Simulation summary

## uncovered Mo(110) compared with a NH2/NH3 (3:1)-terminated AlN(0001) surface, one group per top Al atom, initial uptake of MoCl5 after the inhibitor (dimethylamino)trimethylsilane (100 Pa; a full layer wherever it stays), gas-phase precursor at a pressure of 10 Pa
transition-state theory on r²SCAN+rVV10 (no better than guessing on published processes) results
remark: this method missed its lab check on sticking probabilities; first steps on ideal surfaces, not a film's selectivity; this approach missed its lab check on selectivity; uptake on AlN may be too low; uptake on Mo(110) may be too high
log10 of the uptake rate ratio of Mo(110) to AlN at 250 °C: 3.2
log10 of the uptake rate ratio of Mo(110) to AlN at 400 °C: 3.6
log10 of the uptake rate ratio of Mo(110) to AlN at 550 °C: 3.8